Calculated properties

transition-state theory on r2SCAN+rVV10 gives a single Co adatom at an A step (with a square microfacet) of Re(0001) (remark: this method missed its lab check on barriers; functionals disagree on its spin) a Γ_edge per path for hops along the step foot at 25 °C of 0.30 s⁻¹, a Γ_edge per path for hops along the step foot at 100 °C of 140 s⁻¹, a Γ_edge per path for hops along the step foot at 250 °C of 150000 s⁻¹ and a Γ_edge per path for hops along the step foot at 400 °C of 7.3e+06 s⁻¹.

LDA predicts that cation-codoped polar orthorhombic Hf₀.₅Zr₀.₅O₂ containing La (6.25% of cation sites) and Ta (6.25% of cation sites) ((001) film at +2% biaxial strain, one quasi-random Hf14Zr14La2Ta2O64 cell, single domain, axis 1 the long one and 3 along the polarization as counted from fluorite) (remark: not checked against measurements) has an elastic stiffness constant C11 of 276 GPa, an elastic stiffness constant C22 of 365 GPa, an elastic stiffness constant C33 of 335 GPa, an elastic stiffness constant C23 of 117 GPa, an elastic stiffness constant C13 of 87 GPa and an elastic stiffness constant C12 of 96 GPa.

r²SCAN predicts that a Ga atom (bonded to 4 O and 1 H; to 6 O without the defect; 1.77 Å from the defect) at an O vacancy holding one H (charge -1; as H on metal; the missing O was bonded to 1 In, 2 Ga and 1 Zn; nearest metals Ga at 1.8 Å, In at 1.9 Å, Ga at 2.3 Å, Zn at 2.3 Å and Ga at 3.5 Å) in a-In–Ga–Zn–O with cation ratio In:Ga:Zn = 3:2:1 (remark: such values missed their lab check; a learned potential made the glass; metals trap two of the electrons, and in HSE06 such forms are almost never as stable as charge +1; the sign means little, as η is near 1) has a gallium-71 quadrupolar coupling C_Q of -11.4 MHz and an EFG asymmetry parameter η of 0.95.

r²SCAN predicts that a Ga atom (bonded to 4 O; 3.66 Å from the defect) at an O vacancy (charge 0; the missing O was bonded to 2 Ga; nearest metals Ga at 1.6 Å, Ga at 1.7 Å, Ga at 2.6 Å, In at 3.3 Å and In at 3.5 Å) in amorphous indium-gallium oxide (1:2 In:Ga) (remark: not checked against measurements; a learned potential made the glass; with the core hole its sign may differ) has an initial-state Ga 1s core-level binding energy shift relative to the Ga average in the defect-free film of 0.12 eV and an initial-state gallium 1s core-electron binding energy minus that of the same atom without the defect of -0.01 eV.

r²SCAN predicts that an O atom (bonded to 1 Ga and 3 Zn; to 2 Ga and 1 Zn without the defect; 2.58 Å from the defect) at interstitial H (charge -1; as H on metal; nearest metals Ga at 1.6 Å, Ga at 2.4 Å, Zn at 3.0 Å, Zn at 3.2 Å and Zn at 3.3 Å) in amorphous gallium-zinc oxide (1:2 Ga:Zn) (remark: not checked against measurements; a learned potential made the glass; usually not the lowest form at this charge; includes a lasting rearrangement of the glass; without the cell's charged background, about 0.2 eV higher per unit of positive charge; with the core hole its sign may differ) has an initial-state O 1s core-level binding energy shift relative to the O average in the defect-free film of 0.35 eV and an initial-state oxygen 1s core-electron binding energy minus that of the same atom without the defect of 0.08 eV.

r2SCAN with half a core hole predicts that a random O atom in amorphous indium-zinc oxide (1:3 In:Zn) (defect-free) (remark: such values missed their lab check; a learned potential made the glass) has a mean O K-edge absorption centroid energy of the 13 O atoms bonded to 2 In and 2 Zn (window 528–548 eV, broadening 1 eV, energy scale calibrated to the measured peak of ZnO) of 538.50 eV, a mean O K-edge absorption centroid energy of the 4 O atoms bonded to 3 In and 1 Zn (window 528–548 eV, broadening 1 eV, energy scale calibrated to the measured peak of ZnO) of 538.45 eV, a mean O K-edge absorption centroid energy of the 22 O atoms bonded to 1 In and 3 Zn (window 528–548 eV, broadening 1 eV, energy scale calibrated to the measured peak of ZnO) of 538.75 eV and a centre of gravity of the oxygen K-edge absorption spectrum over 528–548 eV, with 1 eV broadening and calibration to the measured peak of ZnO, averaged across the 9 sites with 4 Zn as bonded neighbours of 538.89 eV.

rev-vdW-DF2 predicts that the reaction MoH2Cp2* → MoH2(cyclo[CCHCHCHCH])(Cp)* + H* on Mo(110) precovered with 11.4 H per nm² (1.75 nm² cell) (remark: this method missed its lab check on clean surfaces' barriers; an adsorbate's ring lies on the surface, and has nearly left its metal; an adsorbed state may be short-lived; the barrier may be far too high, as the path may not begin at the reactant's lowest pose) has a forward activation barrier from the adsorbed reactant of 1.15 eV.

HSE06 ΔSCF on r2SCAN+rVV10 geometries predicts that a C atom (in C12H31GaN3; bonded to 2 H, N and C; C-N 1.47 Å, C-C 1.52 Å; one of 4 alike) of reacted Ga(NEt2)3 (turned into C12H31GaN3 (with H from the slab, on O)) on hydroxylated α-cristobalite SiO₂(101) (single silanols, 4.9 OH/nm²) (coverage 0.61 per nm²) (remark: not checked against measurements; other products may be lower) has a core-level C 1s binding-energy shift (relative to C bonded to 2 H, N and C in gaseous Ga(NEt2)3) of 0.19 eV.